First-principles data

When the (110) surface of chalcopyrite AgAlSe2 (space group I-42d) (10.7 Å film) is calculated with r2SCAN, the specific surface energy is 0.42 J/m2.

We ran PET-OMat-S (machine-learned potential) on the (11-20) surface of WSiC2 (space group R3m) (4.6 Å film) and found that its specific surface energy is 1.96 J/m2.

When the (001) surface of Ag2Ni3Sn2 (space group No. 12) (film thickness 14.9 Å) is calculated with MACE-MPA-0 (machine-learned potential), the specific surface energy is 1.03 J/m2.

When the (110) surface of TiN (film thickness 4.5 Å) is calculated with PET-OMat-S (machine-learned potential), the specific surface energy is 2.81 J/m2.